Computed values

* LaCoPoO6 (P312, no. 149): PBEsol lowest zone-center optical phonon frequency (negative if imaginary) 111.2 1/cm
* MgInAlO4 (Imma): PET-MAD-S 1.6 (machine-learned potential) lowest zone-center optical phonon frequency (negative if imaginary) 109.2 1/cm, orientation-averaged phonon thermal conductivity at room temperature 16.21 W/(m·K), average lattice thermal conductivity of the isotopically pure crystal at room temperature 16.32 W/(m·K)
* Pb4SnS4Se (R-3m), +2% biaxial strain in the (0001) plane, other dimensions held: GAM lowest zone-center optical phonon frequency (negative if imaginary) -94.19 1/cm
* Sr2HgMoO6 (I4/m, no. 87): SevenNet-0 (machine-learned potential) lowest zone-center optical phonon frequency (negative if imaginary) -112.8 1/cm
* BaCaNb2O6 (Fm-3m), at 7.5 GPa: PET-OMat-S (machine-learned potential) lowest zone-center optical phonon frequency (negative if imaginary) -121.1 1/cm
* HfTiCN (Pmn2_1, no. 31): PBEsol lowest zone-center optical phonon frequency (negative if imaginary) 58.17 1/cm, λep 0.534, electron MFP at room temperature 4.848 nm
* SnSi3 (Pmmn), -0.75% biaxial strain in the (010) plane: GFN1-xTB (tight binding) lowest zone-center optical phonon frequency (negative if imaginary) 56.80 1/cm
* YTiIr2Al (I-4m2, no. 119): MACE-MPA-0 (machine-learned potential) lowest zone-center optical phonon frequency (negative if imaginary) 95.18 1/cm
* HfS3 (P2_1/m, no. 11): HSE06+D3 lowest zone-center optical phonon frequency (negative if imaginary) 70.28 1/cm
* MnGe (P6/mmm, no. 191), lattice fixed to that of MnSn: r2SCAN lowest zone-center optical phonon frequency (negative if imaginary) 78.49 1/cm
* Sn2Mg2S3Se (Pmm2, no. 25): PBEsol lowest zone-center optical phonon frequency (negative if imaginary) -87.11 1/cm
* Co2NiAl3 (C2/m, no. 12), -3% isotropic strain within the (001) plane: r2SCAN lowest zone-center optical phonon frequency (negative if imaginary) 188.9 1/cm
* In2Ga2STe3 (P3m1), -3% biaxial strain in the (0001) plane: rVV10 lowest zone-center optical phonon frequency (negative if imaginary) 16.71 1/cm
* Ag3H2F (Immm), at 1.5 GPa: MACE-MPA-0 (machine-learned potential) lowest zone-center optical phonon frequency (negative if imaginary) -53.44 1/cm
* Ag2NaNbSe4 (I-42m, no. 121), lattice fixed to that of K2NaNbSe4: r2SCAN lowest zone-center optical phonon frequency (negative if imaginary) -71.85 1/cm
* Al4AsSb3 (Amm2, no. 38): r2SCAN lowest zone-center optical phonon frequency (negative if imaginary) 55.13 1/cm, orientation-averaged phonon thermal conductivity at room temperature 41.19 W/(m·K), average lattice thermal conductivity of the isotopically pure crystal at room temperature 42.44 W/(m·K)
* Ti3RuAl2 (P4/mmm): HSE06 lowest zone-center optical phonon frequency (negative if imaginary) 61.24 1/cm
* YAlF6 (Fm-3m, no. 225): r2SCAN lowest zone-center optical phonon frequency (negative if imaginary) -25.45 1/cm, orientationally averaged electronic relative permittivity εr,∞ 1.887, static refractive index n(0) averaged over directions 1.374, refractive index difference ne − no 0.000
* CsBa2O6At (R-3, no. 148), lattice fixed to that of RbBa2O6At: HSE06 lowest zone-center optical phonon frequency (negative if imaginary) 73.81 1/cm
* InGa3PSb3 (P3m1, no. 156), -3% strain applied along the [1-100] axis: PET-OMAD-S (machine-learned potential) lowest zone-center optical phonon frequency (negative if imaginary) 27.91 1/cm
* hcp Ru, +1% strain applied along the [1-100] axis: PET-MAD-S 1.6 (machine-learned potential) lowest zone-center optical phonon frequency (negative if imaginary) 185.9 1/cm
* InBi (P4/nmm, no. 129): r2SCAN (remark: doubtful: it relaxed to a cell whose proportions differ from the given one's by over 8%) lowest zone-center optical phonon frequency (negative if imaginary) 40.88 1/cm
* HfTiNb8 (Cmmm): r2SCAN lowest zone-center optical phonon frequency (negative if imaginary) -33.04 1/cm
* rutile VO2 (P4_2/mnm, no. 136), +0.75% isotropic strain within the (110) plane: SevenNet-0 (machine-learned potential) lowest zone-center optical phonon frequency (negative if imaginary) -88.20 1/cm